DFT results

Crystal	Symmetry	Method	Mean atoms-in-molecules (AIM) charge on Ba [e]	Mean atoms-in-molecules (AIM) charge on Au [e]	Mean atoms-in-molecules (AIM) charge on Zn [e]	Mean atoms-in-molecules (AIM) charge on Sn [e]
BaAuZnSn2	I-4m2, no. 119	r2SCAN meta-GGA	1.29	-0.92	0.01	-0.19